Calculated properties

Task: estimate the HSE06@PBE result for the (11-20) facet of Zn3SeTe2 in P3m1, trigonal (t_film = 8.5 Å).
Answer: electron affinity χ 3.31 eV

Task: estimate the DFT (r2SCAN) result for a neutral In-on-Cu antisite defect in AgCuIn4 in I422, tetragonal (supercell of 24 atoms) (remark: doubtful).
Answer: density of states within about 0.4 eV of the Fermi energy 0.360 states/eV per atom

Q: What does HSE03 give for Sb substituting for Se in a sheet of GeSe (under -1% of biaxial strain in its plane, 1 in 16) (remark: doubtful)?
A: The ionization potential is 5.38 eV.

Q: What does DFT-LDA give for the (10-10) facet of Ti4Al2CN in P-3m1, trigonal (t_film = 10.4 Å)?
A: The E_vac − EF is 3.69 eV.

Q: What does DFT (r2SCAN) give for the (11-20) facet of PbSbAsO6 in P312, trigonal (t_film = 5.2 Å) (remark: doubtful: it includes the strain energy of another functional's geometry)?
A: The surface energy per unit area is 0.73 J m⁻².

Q: What does DFT (r2SCAN) give for a neutral N vacancy (next to 2 Ge and 1 Si) in GeSiN2O in Cm (30-atom cell)?
A: The total spin moment ms of the cell is 1 μ_B and the highest spin moment of any atom is 0.202 μ_B.

Task: estimate the DFT (PBEsol) result for a neutral Au-on-Th antisite in ThAu in Cmcm (24-atom cell).
Answer: density of states within about 0.4 eV of the Fermi energy 0.995 states/eV per atom

Q: What does DFT (PBEsol) give for the (0001) surface of hcp Ag in P63/mmc (21.1 Å film)?
A: The surface energy per unit area is 0.99 J m⁻².
Measurements on Ag (Fm-3m) find a mean surface energy of 1.14 J/m² (crystal-vapour).

Q: What does DFT (PBE) give for the (11-20) facet of SrCaO2 in P-6m2, hexagonal (t_film = 5.1 Å)?
A: The electron affinity χ is 1.51 eV.

Q: What does DFT (PBE) give for ZnGeO3 (zinc metagermanate) in C2/c, monoclinic?
A: The formation energy per atom is -1.55 eV atom⁻¹.

Task: estimate the DFT (PBEsol) result for In2Ga2AlAs5 in R3m.
Answer: formation energy per atom -0.27 eV atom⁻¹

Q: What does DFT (PBEsol) give for CuAu-I-type Ga2SbAs?
A: The ΘD (elastic) is 282.0 K.